First-principles data

At the hybrid DFT (HSE06) level, N occupying the oxygen site in a-InGaZnO₄ cooled from the melt at 3 K/ps (at an O site originally bonded to Ga at 1.88 Å, Zn at 2.02 Å, Zn at 2.10 Å, In at 2.29 Å) (remark: a learned potential made the glass; not checked against measurements, and a related check on crystals missed; one site in one model) shows a reaction energy of filling the O vacancy (negative if favourable) (from ½N2, charge 0 when empty and -1 when filled, Fermi level at the conduction band minimum) of -0.13 eV and a reaction energy of filling the O vacancy (negative if favourable) (from ½N2, charge +2 when empty and -1 when filled, Fermi level at the conduction band minimum) of 0.25 eV.
According to DFT (r2SCAN), F on O's site in amorphous In-Ga-Zn oxide (In:Ga:Zn = 4:2:3) (at an O site originally bonded to Ga at 1.80 Å, Zn at 1.89 Å, In at 2.14 Å) (remark: a learned potential made the glass; not checked against measurements; one site in one model) has a reaction energy of filling the O vacancy (negative if favourable) (from ½F2, charge 0 when empty and +1 when filled, Fermi level at the conduction band minimum) of -4.43 eV and a reaction energy of filling the O vacancy (negative if favourable) (from ½F2, charge +2 when empty and +1 when filled, Fermi level at the conduction band minimum) of -3.94 eV.
According to DD-PBE0, substitutional Cl at the O site in a-InGaZnO with In:Ga:Zn = 5:1:6 (at an O site originally bonded to In at 2.14 Å, In at 2.20 Å, In at 2.21 Å) (remark: a learned potential made the glass; not checked against measurements; one site in one model) has a reaction energy of filling the O vacancy (negative if favourable) (from ½Cl2, charge 0 when empty and +1 when filled, Fermi level at the conduction band minimum) of -1.41 eV and a reaction energy of filling the O vacancy (negative if favourable) (from ½Cl2, charge +2 when empty and +1 when filled, Fermi level at the conduction band minimum) of -1.70 eV.
According to DFT (r2SCAN), substitutional Cl at the O site in a-InGaZnO with In:Ga:Zn = 2:1:2 (at an O site originally bonded to Ga at 1.94 Å, Zn at 1.98 Å, Zn at 1.99 Å, In at 2.22 Å) (remark: a learned potential made the glass; not checked against measurements; one site in one model) has a reaction energy of filling the O vacancy (negative if favourable) (from ½Cl2, charge 0 when empty and +1 when filled, Fermi level at the conduction band minimum) of -2.60 eV and a reaction energy of filling the O vacancy (negative if favourable) (from ½Cl2, charge +2 when empty and +1 when filled, Fermi level at the conduction band minimum) of -2.31 eV.
At the DFT (r2SCAN) level, F on O's site in amorphous In-Ga-Zn oxide (In:Ga:Zn = 1:1:2) (at an O site originally bonded to Ga at 1.80 Å, Ga at 1.88 Å, Zn at 1.96 Å) (remark: a learned potential made the glass; not checked against measurements; one site in one model) shows a reaction energy of filling the O vacancy (negative if favourable) (from ½F2, charge 0 when empty and +1 when filled, Fermi level at the conduction band minimum) of -4.29 eV and a reaction energy of filling the O vacancy (negative if favourable) (from ½F2, charge +2 when empty and +1 when filled, Fermi level at the conduction band minimum) of -4.08 eV.
At the HISS level, substitutional N at the O site in a-InGaZnO with In:Ga:Zn = 4:1:1 (at an O site originally bonded to Ga at 2.07 Å, In at 2.18 Å, In at 2.19 Å, In at 2.20 Å) (remark: a learned potential made the glass; not checked against measurements, and a related check on crystals missed; one site in one model) shows a reaction energy of filling the O vacancy (negative if favourable) (from ½N2, charge +2 when empty and -1 when filled, Fermi level at the conduction band minimum) of 0.99 eV.
According to hybrid DFT (HSE06), O-site N in amorphous In-Zn mixed oxide ([In]:[Zn] = 2:1) (at an O site originally bonded to In at 2.05 Å, In at 2.11 Å, In at 2.13 Å) (remark: a learned potential made the glass; not checked against measurements, and a related check on crystals missed; one site in one model) has a reaction energy of filling the O vacancy (negative if favourable) (from ½N2, charge 0 when empty and -1 when filled, Fermi level at the conduction band minimum) of 0.99 eV and a reaction energy of filling the O vacancy (negative if favourable) (from ½N2, charge +2 when empty and -1 when filled, Fermi level at the conduction band minimum) of 1.32 eV.
According to HISS, F on O's site in amorphous In-Ga oxide (In:Ga = 3:1) (at an O site originally bonded to In at 2.06 Å, In at 2.07 Å, In at 2.10 Å) (remark: a learned potential made the glass; not checked against measurements; one site in one model) has a reaction energy of filling the O vacancy (negative if favourable) (from ½F2, charge 0 when empty and +1 when filled, Fermi level at the conduction band minimum) of -4.87 eV and a reaction energy of filling the O vacancy (negative if favourable) (from ½F2, charge +2 when empty and +1 when filled, Fermi level at the conduction band minimum) of -4.79 eV.
According to HISS, substitutional F at the O site in a-InGaZnO with In:Ga:Zn = 5:1:3 (at an O site originally bonded to Ga at 1.85 Å, Zn at 1.94 Å, Zn at 1.95 Å) (remark: a learned potential made the glass; not checked against measurements; one site in one model) has a reaction energy of filling the O vacancy (negative if favourable) (from ½F2, charge 0 when empty and +1 when filled, Fermi level at the conduction band minimum) of -4.60 eV and a reaction energy of filling the O vacancy (negative if favourable) (from ½F2, charge +2 when empty and +1 when filled, Fermi level at the conduction band minimum) of -4.90 eV.
According to DFT (r2SCAN), substitutional F at the O site in a-InGaZnO with In:Ga:Zn = 2:1:1 (at an O site originally bonded to Ga at 1.86 Å, Ga at 1.88 Å, Zn at 2.10 Å, In at 2.14 Å) (remark: a learned potential made the glass; not checked against measurements; one site in one model) has a reaction energy of filling the O vacancy (negative if favourable) (from ½F2, charge 0 when empty and +1 when filled, Fermi level at the conduction band minimum) of -4.64 eV and a reaction energy of filling the O vacancy (negative if favourable) (from ½F2, charge +2 when empty and +1 when filled, Fermi level at the conduction band minimum) of -4.38 eV.
According to DD-PBE0, O-site F in amorphous Ga-Zn mixed oxide ([Ga]:[Zn] = 1:5) (at an O site originally bonded to Zn at 1.96 Å, Zn at 2.00 Å, Zn at 2.02 Å, Zn at 2.03 Å) (remark: a learned potential made the glass; not checked against measurements; one site in one model) has a reaction energy of filling the O vacancy (negative if favourable) (from ½F2, charge 0 when empty and +1 when filled, Fermi level at the conduction band minimum) of -3.49 eV and a reaction energy of filling the O vacancy (negative if favourable) (from ½F2, charge +2 when empty and +1 when filled, Fermi level at the conduction band minimum) of -5.59 eV.
At the HSE06 (relaxed in HSE06) level, O-site N in amorphous In-Ga mixed oxide ([In]:[Ga] = 1:1) (at an O site originally bonded to Ga at 1.89 Å, Ga at 1.92 Å, In at 2.16 Å, Ga at 2.20 Å) (remark: a learned potential made the glass; not checked against measurements, and a related check on crystals missed; one site in one model) shows a reaction energy of filling the O vacancy (negative if favourable) (from ½N2, charge 0 when empty and -1 when filled, Fermi level at the conduction band minimum) of 0.48 eV and a reaction energy of filling the O vacancy (negative if favourable) (from ½N2, charge +2 when empty and -1 when filled, Fermi level at the conduction band minimum) of 0.63 eV.
At the hybrid DFT (HSE06) level, O-site Cl in amorphous In-Zn mixed oxide ([In]:[Zn] = 1:1) (at an O site originally bonded to In at 2.08 Å, In at 2.09 Å, In at 2.26 Å, In at 2.33 Å) (remark: a learned potential made the glass; not checked against measurements; one site in one model; includes a lasting rearrangement of the glass) shows a reaction energy of filling the O vacancy (negative if favourable) (from ½Cl2, charge +2 when empty and +1 when filled, Fermi level at the conduction band minimum) of -0.91 eV.
According to DD-PBE0, F on O's site in amorphous Ga-Zn oxide (Ga:Zn = 1:1) (at an O site originally bonded to Ga at 1.79 Å, Zn at 1.90 Å, Zn at 1.95 Å) (remark: a learned potential made the glass; not checked against measurements; one site in one model) has a reaction energy of filling the O vacancy (negative if favourable) (from ½F2, charge 0 when empty and +1 when filled, Fermi level at the conduction band minimum) of -3.42 eV and a reaction energy of filling the O vacancy (negative if favourable) (from ½F2, charge +2 when empty and +1 when filled, Fermi level at the conduction band minimum) of -6.25 eV.
According to hybrid DFT (HSE06), F on O's site in amorphous In-Ga-Zn oxide (In:Ga:Zn = 1:1:4) (at an O site originally bonded to Zn at 1.97 Å, Zn at 1.97 Å, In at 2.08 Å, In at 2.48 Å) (remark: a learned potential made the glass; not checked against measurements; one site in one model) has a reaction energy of filling the O vacancy (negative if favourable) (from ½F2, charge 0 when empty and +1 when filled, Fermi level at the conduction band minimum) of -4.08 eV and a reaction energy of filling the O vacancy (negative if favourable) (from ½F2, charge +2 when empty and +1 when filled, Fermi level at the conduction band minimum) of -4.41 eV.
According to HSE06 (relaxed in HSE06), Cl on O's site in amorphous Ga-Zn oxide (Ga:Zn = 1:2) (at an O site originally bonded to Ga at 1.89 Å, Zn at 1.96 Å, Zn at 2.01 Å, Zn at 2.02 Å) (remark: a learned potential made the glass; not checked against measurements; one site in one model) has a reaction energy of filling the O vacancy (negative if favourable) (from ½Cl2, charge 0 when empty and +1 when filled, Fermi level at the conduction band minimum) of -1.82 eV and a reaction energy of filling the O vacancy (negative if favourable) (from ½Cl2, charge +2 when empty and +1 when filled, Fermi level at the conduction band minimum) of -2.38 eV.